Calculated properties

| crystal | symmetry | system | theory | remark | result |
|---|---|---|---|---|---|
| bare (100)-oriented silicon surface with asymmetric dimers in a primitive (2×2) pattern | - | Ru atom (bonded to 9 C, and to Si of the surface) of intact adsorbed RuCp2, θ = 0.85 nm⁻² | HSE06 ΔSCF on r²SCAN+rVV10 geometries | its lab check passed, but had no case like this; partly dissociated, with a bond stretched by over 18%; its calibration, in a metal, may not carry over; less sure for a transition metal in a compound | Ru 3d5/2 core-level binding energy (CLBE, from the surface's pre-adsorption vacuum level, aligned to one measured peak) 285.76 eV |
| HfNiSi | Pnma | r²SCAN meta-GGA geometry, axes labelled c, a, b from longest to shortest | r²SCAN + Boltzmann transport with a constant mean free path | this method missed its lab check; a component's sign depends on the scattering that is assumed; the bands' parts of the mean Hall coefficient nearly cancel, so unequal scattering could change even its sign | ordinary low-field Hall coefficient RH for B ∥ a at 295 K (negative for electrons) -163 ×10⁻¹⁰ m³/C; ordinary RH (B ∥ b, B → 0, 295 K) -2.51 ×10⁻¹⁰ m³/C; ordinary Hall resistivity per unit field ρH/B at 295 K for weak B along c (negative for electron-like conduction) 58.9 ×10⁻¹⁰ m³/C; 295 K ordinary Hall coeff. (low field, avg. over directions, − for electrons, + for holes) -35.6 ×10⁻¹⁰ m³/C |
| InP | - | phosphorus interstitial, charge +2, spin 1/2, about C3v symmetry, nucleus: P with 3 P at 2.34 Å and 3 In at 2.91 Å, part of the defect and with the most spin | DD-PBE0 on HSE06 geometries | this charge is never the stable one; the isotropic part lacks core polarization | A_iso(³¹P) 414 MHz; dipolar ³¹P hyperfine coupling T (A∥ = A_iso + 2T) 174 MHz |
| hydroxylated m-ZrO2(-111) surface (4.5 bridging OH/nm²) | - | bis(ethylbenzene)molybdenum adsorbed, 1.33 nm² periodic slab model | r²SCAN+rVV10 | not checked against measurements | molecular E_ads, negative for exothermic adsorption -1.19 eV |